{"formula": "(001)-oriented Li2SrGeTe4 surface", "sg": "I-42m", "xc": "r²SCAN", "specific surface energy [J m-2]": 0.38}
{"formula": "(01-11)-oriented Ir2Ag surface", "sg": "P-3m1", "xc": "r²SCAN", "electron work function [eV]": 5.11}
{"formula": "(010)-oriented Fe8Al2Si surface", "sg": "C2/m", "xc": "r²SCAN", "electron work function [eV]": 4.70}
{"formula": "pyrochlore Lu2V2O7", "xc": "r2SCAN+U", "remark": "without LO-TO splitting", "top zone-centre optical mode [cm-1]": 766}